Computed values

chalcopyrite copper aluminum diselenide
functional: LDA
energy of formation: -0.6 eV/atom

Pb4Hg2Se3Te3 [Cm, #8]
functional: SevenNet-l3i5 (machine-learned potential)
remark: doubtful: the cell is unstable against strain in DFT
bulk modulus: 17 GPa

2H-tin disulfide [P-3m1, #164], +1.6% biaxial strain in (10-10), no Poisson relaxation
functional: r²SCAN+D3(BJ)
lowest optical phonon at the zone centre (negative if imaginary): 199.5 cm⁻¹

Ca2VO3 [Immm, #71], -0.8% uniaxial strain parallel to [010]
functional: HSE06
highest zone-centre vibration of the computed cell: 517.7 cm⁻¹
largest spin moment on one atom: 2.409 μB
energy relative to the unstrained cell: 0.647 meV/atom
uniaxial stress, positive in tension: -2.130 GPa

InAl3N3As [R3m, #160], biaxial ε_∥ = +1.5%, (0001) plane
functional: HSE06
theoretical band gap: 0.0 eV

Rb2NaTlI4 [P2/m]
functional: PBEsol
mean electron mass: 0.49 m_e

NiIr3 [Pm-3m, #221]
functional: MACE-MPA-0 (machine-learned potential)
volume: 14 Å³/atom

WP4 [C2/c, #15]
functional: TM
volume: 16 Å³/atom

Cu3SbS4 [I-42m, #121], in the unit cell of Cu3SbSe4
functional: HISS
remark: doubtful
theoretical smallest direct gap: 0.591 eV
observed: unstrained Cu3SbS4 (famatinite, I-42m): band gap 0.74 eV (298 K)

CGe13 [I-4m2]
functional: PET-OMat-S (machine-learned potential)
remark: without LO-TO splitting
top optical phonon: 450 cm-1

Ag2PtF6 [R-3, #148]
functional: LDA
remark: doubtful: it relaxed to a cell whose proportions differ from the given one's by over 8%
elastic constant C13: 45.02 GPa
elastic constant C33: 37.98 GPa
elastic constant C44: 12.23 GPa
Poisson's ratio (Hill average): 0.428
longitudinal speed of sound in a polycrystal: 2.813 km/s
transverse speed of sound in a polycrystal: 0.998 km/s

CsNaGe2H6 [Pm, #6]
functional: r²SCAN
energy of formation: -0.1 eV/atom